{"compound": "In-Ga-Zn oxide (amorphous, 1:3:6 metal atomic ratio)", "system": "Zn atom (bonded to 3 O and 1 H; to 4 O without the defect; 1.77 Å from the defect) at an O vacancy holding one H (charge +1; as H on metal; the missing O was bonded to 1 Ga and 3 Zn; nearest metals Ga at 1.7 Å, Zn at 2.0 Å, Zn at 2.1 Å, Zn at 2.6 Å and Zn at 3.4 Å)", "method": "LAK on r2SCAN geometries", "remark": "such values missed their lab check; a learned potential made the glass; the sign means little, as η is near 1", "zinc-67 quadrupolar coupling C_Q [MHz]": -26.9}
{"compound": "amorphous oxide of Ga and Zn in the atomic ratio 5:1", "system": "O atom (bonded to 3 Ga; 3.79 Å from the defect) at an O vacancy holding two H (charge +2; as one H on metal and a hydroxyl; the missing O was bonded to 3 Ga; nearest metals Ga at 1.6 Å, Ga at 2.6 Å, Ga at 3.0 Å, Ga at 3.3 Å and Ga at 3.3 Å)", "method": "r2SCAN meta-GGA", "remark": "not checked against measurements; a learned potential made the glass; without the cell's charged background, about 0.2 eV higher per unit of positive charge; with the core hole its sign may differ", "ΔE_B(O 1s, initial state) with respect to the pristine-film O average [eV]": 0.38, "O 1s binding energy shift in the initial-state approximation, relative to the same atom without the defect [eV]": 0.46}
{"compound": "a-Na2Si2O5", "system": "one Ar atom, at one cell's bottleneck, in a ring of 2 Na, 4 Si and 6 O atoms, centred 2.13 Å from the nearest atom of the undisturbed glass, closest contact Ar to Na 2.53 Å", "method": "rev-vdW-DF2 on r2SCAN+rVV10 geometries", "remark": "not checked against measurements; a learned potential made the glass; bonds of the glass change", "activation energy for permeation, from the gas phase to the top of the easiest path through the glass [eV]": 1.85, "migration energy E_m (deepest site to the peak of the lowest-barrier path across the glass) [eV]": 1.34}
{"compound": "Mg_Ga point defect close to the interface of amorphous Al2O3 on amorphous InGaZnO4", "system": "0.2 Å into the amorphous InGaZnO4 from interface 2, at a site bonded to 5 O", "method": "HSE06 hybrid DFT", "remark": "one site in one model; the glass itself may hold the carrier; involves a charge at which the stack's own anions bond to each other; this method missed its lab check; includes rebonding", "configuration-coordinate difference ΔQ between the +1 and -1 charge states [amu^½ Å]": 11.0}